DFT results

crystal; symmetry; system; theory; energy cost of releasing solid selenium (RPA) [eV per Se atom]
Cd4TeSe3; #8; reaction: release_Se; the RPA on a reaction (on r²SCAN's orbitals); 1.42
MgAl2Se4; P-3m1; reaction: release_Se; the RPA on a reaction (on r²SCAN's orbitals); 1.82
Mg2HfSe4; #65; reaction: release_Se; the RPA on a reaction (on r²SCAN's orbitals); 1.64